First-principles data

MgFeGe2O6 (space group C2/c, no. 15) by HSE06, on the structure from r²SCAN+U, of the electrons alone, at long wavelengths -> refractive index 1.820, Δn 0.052
Ni2Co(PO4)2 (space group P21/c, no. 14) by HSE06, on the structure from r²SCAN+U, of the electrons alone, at long wavelengths -> refractive index 1.771, Δn 0.084
iron diboride (space group Pnma, no. 62) by r²SCAN, of the electrons alone, at long wavelengths -> refractive index 5.511, Δn 0.652
NbO(AsO4) (space group P4/n, no. 85) by r²SCAN, of the electrons alone, at long wavelengths -> refractive index 2.017, Δn 0.055
LiMnVF6 (space group P321, no. 150) by PBEsol+U, on the structure from r²SCAN+U, of the electrons alone, at long wavelengths -> refractive index 1.586, Δn 0.029
Cs2HgGeTe4 (space group I-42m) by r²SCAN, of the electrons alone, at long wavelengths -> refractive index 2.611, Δn 0.487
Mg2CdSe3 (space group Cmc21) by r²SCAN, of the electrons alone, at long wavelengths -> refractive index 2.190, Δn 0.023
tetragonal spinel zinc manganite by HSE06, on the structure from r²SCAN+U, of the electrons alone, at long wavelengths -> refractive index 2.126, Δn 0.254; vs measured: refractive index = 2.14 (hetaerolite, at 589 nm, along c)
Ni3Mo2O8(TeO3) (space group C2/m, no. 12) by HSE06, on the structure from r²SCAN, of the electrons alone, at long wavelengths -> refractive index 2.110, Δn 0.120
Li2MnSnSe4 (space group Pc, no. 7) by PBEsol+U, on the structure from r²SCAN, of the electrons alone, at long wavelengths -> refractive index 2.402, Δn 0.072
ZnAs2 (space group P21/c) by r²SCAN, of the electrons alone, at long wavelengths -> refractive index 3.384, Δn 0.397
pyrochlore lanthanum hafnate by HSEsol, of the electrons alone, at long wavelengths -> refractive index 2.027, Δn 0.000
BiGa2S4 (space group P4/nnc) by HSEsol, of the electrons alone, at long wavelengths -> refractive index 2.533, Δn 0.025
LiFeGe2O6 (space group C2/c) by HSE06, on the structure from r²SCAN+U, of the electrons alone, at long wavelengths -> refractive index 1.907, Δn 0.044
BaYInO4 (space group Pca21, no. 29) by HSE06, of the electrons alone, at long wavelengths -> refractive index 1.962, Δn 0.015
Ba2BiTaO6 (space group C2/m) by r²SCAN, of the electrons alone, at long wavelengths -> refractive index 2.266, Δn 0.017